Crystal, Theory, Result
polar HfO2 with an O3c vacancy next to Sc (Δμ(O) = −3 eV), "r2SCAN (Freysoldt)", first-electron thermal trap depth below the CBM 1.85 eV; relaxation energy of the first added electron 1.00 eV; E_bind 0.860 eV
fourfold-coordinated vacancy adjacent to Sn and Sc in Y2O3 at Δμ(O) = −2 eV, "r2SCAN (Freysoldt)", first-electron thermal trap depth below the CBM 2.86 eV; E_opt of the first trapped electron 4.36 eV; effective correlation energy U -0.226 eV
"F (CN = 4) neighboring Si (ZrO2 host, Δμ(O) = −1 eV)", "r2SCAN (Freysoldt)", first-electron thermal trap depth below the CBM 0.279 eV; E_opt of the first trapped electron 2.40 eV